First-principles data

amorphous In-Zn-O with In:Zn = 2:1, O atom (of a hydroxyl; neighbours In at 2.19 Å (which has 6 O), In at 2.23 Å (5 O), In at 2.23 Å (5 O); H at 0.986 Å; 0.99 Å from the defect) at interstitial H (charge +1; as a hydroxyl; nearest metals Zn at 2.3 Å, In at 2.6 Å, In at 2.7 Å, In at 2.7 Å and In at 2.8 Å) / r2SCAN meta-GGA (remark: not checked against measurements; a learned potential made the glass; the structure isn't a minimum in HSE06; without the cell's charged background, about 0.2 eV higher per unit of positive charge; with the core hole its sign may differ) / initial-state chemical shift of the O 1s binding energy from its mean in the defect-free film 0.58 eV / O 1s BE shift (initial state only, same atom, defective minus pristine) 0.97 eV
amorphous In-Ga-Zn oxide (In:Ga:Zn = 3:2:1), O atom (bonded to 4 In; 3.33 Å from the defect) at an O vacancy (charge 0; the missing O was bonded to 3 In; nearest metals In at 1.9 Å, In at 1.9 Å, In at 2.5 Å, In at 3.0 Å and Ga at 3.4 Å) / r2SCAN meta-GGA (remark: not checked against measurements; a learned potential made the glass; with the core hole its sign may differ) / initial-state chemical shift of the O 1s binding energy from its mean in the defect-free film -0.10 eV / O 1s BE shift (initial state only, same atom, defective minus pristine) 0.11 eV
amorphous In-Ga oxide (In:Ga = 1:2), O atom (bonded to 2 In and 2 Ga; 3.85 Å from the defect) at interstitial H (charge +1; as a hydroxyl; nearest metals Ga at 2.4 Å, Ga at 2.5 Å, In at 2.6 Å, Ga at 2.9 Å and In at 3.3 Å) / r2SCAN meta-GGA (remark: not checked against measurements; a learned potential made the glass; includes a lasting rearrangement of the glass; without the cell's charged background, about 0.2 eV higher per unit of positive charge; with the core hole its sign may differ) / initial-state chemical shift of the O 1s binding energy from its mean in the defect-free film 0.40 eV / O 1s BE shift (initial state only, same atom, defective minus pristine) -0.09 eV
amorphous phase of In-Ga-Zn-O with 10:1:1 cation stoichiometry, O atom (bonded to 2 In and 1 Ga; 3.29 Å from the defect) at an O vacancy holding one H (charge +1; as H on metal; the missing O was bonded to 3 In and 1 Zn; nearest metals In at 2.2 Å, In at 2.3 Å, Zn at 2.7 Å, In at 2.7 Å and Zn at 3.6 Å) / r2SCAN meta-GGA (remark: not checked against measurements; a learned potential made the glass; without the cell's charged background, about 0.2 eV higher per unit of positive charge; with the core hole its sign may differ) / initial-state chemical shift of the O 1s binding energy from its mean in the defect-free film 0.10 eV / O 1s BE shift (initial state only, same atom, defective minus pristine) -0.07 eV